Computed values

Pb4 Se1 Te3 (#6) was studied in HSE06 hybrid DFT, where its theoretical maximum bandgap in the neighbourhood of the Fermi energy equals 0.741 eV and its theoretical gap between the highest occupied and lowest unoccupied levels equals 0.741 eV.